Task: estimate the DFT (r2SCAN) result for ThAl3 (P6_3/mmc).
Answer: EFG tensor eigenvalue V_zz for Th 4.13 ×10²¹ V/m², EFG asymmetry parameter η at the Th site 0.00, abs(C_Q) for Th 310 MHz, highest NQR transition frequency for Th 93.1 MHz, EFG tensor eigenvalue V_zz for Al 0.45 ×10²¹ V/m² and EFG asymmetry parameter η at the Al site 0.36

Task: estimate the DFT (r2SCAN) result for Ba2Pd4SnSb3 (P-4m2).
Answer: EFG tensor eigenvalue V_zz for Ba 2.22 ×10²¹ V/m², EFG asymmetry parameter η at the Ba site 0.85, abs(C_Q) for Ba 12.7 MHz, highest NQR transition frequency for Ba 7.06 MHz, EFG tensor eigenvalue V_zz for Sn -18.4 ×10²¹ V/m² and EFG asymmetry parameter η at the Sn site 0.00